Computed values

With HISS, we obtain for O interstitial defect in the vicinity of the monoclinic HfO₂(001)/a-SiO₂ interface (5.2 Å deep in a-SiO₂ from interface 2, 1 O + 2 Si bonded in charge state +1, 2 Si bonded in charge state -2) (remark: one site in one model; shallow levels aren't counted; the defect moves or rebonds away from this site) a stable charge with the Fermi level at the VBM of monoclinic HfO2 of 1 e and a stable charge with the Fermi level at the CBM of monoclinic HfO2 of -2 e.